Calculated properties

1. CuIn3P2S2 (Fmm2), temperature: 600, bands: hse06, carriers: electrons, doping: 19: strained cells' stresses (r2SCAN) P-wave modulus M as provided to AMSET 108 GPa